DFT results

Q: What does DFT (LDA) give for CaCu₂Se₂ (space group P3̄m1, #164)?
A: The conduction-band effective mass is 0.11 m0.

Task: estimate the hybrid DFT (HSE06) result for Ag₂CdSnTe₄ (space group I4̄2m, #121).
Answer: conduction-band effective mass 0.07 m0

Task: estimate the DFT (r2SCAN) result for MgCuInS3 (space group Cm).
Answer: conduction-band effective mass 0.18 m0

Q: What does TASK give for Ba₃La₄Se₉ (space group R3, #146)?
A: The conduction-band effective mass is 1.28 m0.

Task: estimate the AM05 result for Al₃PO₇ (space group R3m, #160).
Answer: conduction-band effective mass 0.43 m0

Task: estimate the WC result for LiYPtSi (space group F4̄3m, #216).
Answer: conduction-band effective mass 0.47 m0

Q: What does MGGAC give for AgInZrSe₃ (space group P2₁/m, #11) (remark: doubtful)?
A: The conduction-band effective mass is 1.54 m0.

Task: estimate the DFT (r2SCAN) result for Pb3SnSSe3 (space group Cm) (remark: doubtful).
Answer: conduction-band effective mass 0.22 m0

Q: What does HISS give for Cd₃Zn₂STe₄ (space group Cm, #8)?
A: The conduction-band effective mass is 0.13 m0.

Task: estimate the DFT (r2SCAN) result for K₄SnGeSe₂Te₂ (space group Pm, #6).
Answer: conduction-band effective mass 0.37 m0

Task: estimate the hybrid DFT (HSE06) result for PbGeSi2O8 (space group Immm).
Answer: conduction-band effective mass 0.29 m0

Task: estimate the DFT-PBEsol result for Rb₂SrO₂ (space group P3̄m1, #164) (remark: doubtful: the gap is so narrow that the bands may be inverted).
Answer: conduction-band effective mass 0.19 m0

Q: What does DFT-PBEsol give for SrPbHf₂S₆ (space group Imm2, #44) (remark: doubtful)?
A: The conduction-band effective mass is 0.37 m0.

Q: What does DFT (r2SCAN) give for TiSn3S6Se2 (space group C2/m)?
A: The conduction-band effective mass is 0.42 m0.

Task: estimate the TASK result for Pb₂SnZnTe₄ (space group Pm, #6).
Answer: conduction-band effective mass 0.36 m0

Q: What does DFT-PBEsol give for MgBe₃O₄ (space group P6₃mc, #186)?
A: The conduction-band effective mass is 0.49 m0.